F-adsorbed NiAl(110) (θ = 17.3 F/nm², initially adsorbate-free surface), removal of one surface atom as NiF2(g), 0.92 nm² surface cell by r2SCAN+rVV10 (remark: not checked against measurements; a rebuilt layer, which a real surface needn't reach; an upper bound) → lowest removal energy found among the sites, with any ligands supplied by the surface 7.53 eV
Al2MgO4 spinel, Ar_i, dopant-favourable growth limit, μ_Ar − μ_Ar(elemental) = 0 eV by r2SCAN with HSE06 band edges (remark: not converged with the cell's size; a lower state may be missing; not checked against measurements) → defect formation energy at the valence band maximum (q = 0) 9.00 eV, energy of defect formation with the Fermi level at the gap centre 9.00 eV
HfO2 (Pca21), La on Hf's site next to a vacancy of O, charge 0, spin 1/2, on the O site with 3 Hf at a mean 2.10 Å, about C1 symmetry, nucleus: Hf with 6 O at 2.04 to 2.20 Å, with the most spin by PBEsol on HSE06 geometries (remark: hardly checked against measurements for such a metal; the electron may be partly the host's own; the orbital term is left out, and may be large; the isotropic part lacks core polarization) → ¹⁷⁷Hf isotropic hyperfine parameter a_iso 166 MHz, dipolar ¹⁷⁷Hf hyperfine coupling constant T (A∥ = a_iso + 2T) 11.9 MHz
F/W(110) at a coverage of 4.7 atoms/nm², recoil ejection of WF2 from the surface, kick along the outward normal to the group WF2 as a whole with ligands that it shared with its neighbours, which has 10 W-W and 3 F-W bonds to the surface and whose W lies 1.52 Å below the highest atom, 0.85 nm² cell at 0 K by RPBE on r2SCAN geometries (remark: the same calculation in r2SCAN missed its lab check on differences between elements' cohesive energies) → frozen-fragment dissociation energy for loss of neutral WF2 11.19 eV
adsorption structure of HI on bare, non-hydroxylated m-ZrO2(-111), non-dissociative adsorption, θ = 0.75 nm⁻² by r2SCAN+rVV10 (remark: at best metastable, as a reacted form is lower in r2SCAN+rVV10) → net charge of the adsorbed species by Bader partitioning 0.04 e, adsorption-induced vacuum level shift -0.22 eV
AlN, Be_Al-Y_Al pair, global-minimum configuration found for each charge state by r2SCAN (remark: not checked against measurements) → relaxation volume ΔV_rel of the 0 charge state 7.1 Å³, slope of the defect formation energy versus biaxial strain in the (001) plane (tensile positive) for charge state 0 -162 meV/%, strain derivative of the defect formation energy for uniaxial stress along [100] (tensile strain positive), charge state 0, minimum over defect orientations -90 meV/%, strain derivative of the defect formation energy for uniaxial stress along [100] (tensile strain positive), charge state 0, maximum over defect orientations -31 meV/%
NbBr5* → NbBr4* + Br* on Cl-precovered, Si-terminated NbSi2(10-12) (7.8 Cl/nm²), surface cell area 1.53 nm² by rev-vdW-DF2 (remark: this method missed its lab check on clean surfaces' barriers; the surface itself rearranges; an adsorbed state may be short-lived; the layer has a lower arrangement that the search missed; the layer rearranges into a higher form than its reference, and a lower one may exist) → activation energy from the adsorbed reactant 0.60 eV
R3m-phase InGaZnO4 doped on the Zn site at Mn/(Mn + Zn) = 11.1 at.% (1.4×10²¹ Mn atoms/cm³), layered Ga/Zn ordering, periodically repeated neutral impurities, r2SCAN lattice of the pure host crystal, spin-orbit coupling not included by r2SCAN (remark: not checked against measurements; the valence band edge is ill-defined) → calculated average energy of the third-lowest majority-spin impurity band within the band gap, referenced to the valence band maximum 1.65 eV, calculated bottom of the third-lowest majority-spin impurity band in the gap (above the valence band edge) 1.60 eV, calculated top of the third-lowest majority-spin impurity band in the gap (above the valence band edge) 1.67 eV, f_occ of the third-lowest majority-spin impurity band in the gap 98 %, share on Mn of the third-lowest majority-spin impurity band in the gap 70 %, share on Mn's neighbors of the third-lowest majority-spin impurity band in the gap 17 %